{"compound": "Ga dangling bond (backed by three N) with added F near the interface of SiO2 on the polar faces of GaN", "system": "0.6 Å into the GaN from interface 1, the Ga face, (0001), of GaN against SiO2", "method": "HSE06", "remark": "one site in one model; shallow levels aren't counted; a lower structure may be missing", "stable charge across the gap of GaN [e]": 0.00}